Calculated properties

[HSE06 on r2SCAN geometries] amorphous Ga-Zn mixed oxide with a molar Ga-to-Zn ratio of 1:5, Ga atom (bonded to 5 O; 3.64 Å from the defect) at interstitial H (charge -1; as H on metal; nearest metals Zn at 1.8 Å, Zn at 1.8 Å, Zn at 2.6 Å, Zn at 2.8 Å and Zn at 2.8 Å) (remark: such values missed their lab check; a learned potential made the glass; usually not the lowest form at this charge): C_Q (e²qQ/h) of ⁷¹Ga = 10.2 MHz